Simulation summary

r2SCAN+rVV10 predicts that Hf3Fe2CoPt6 (space group #12) (remark: doubtful: it includes the strain energy of another functional's geometry) has an energy of mixing from HfCoPt2 and HfFePt2 in the P4/mmm structure of 9.299 meV/atom.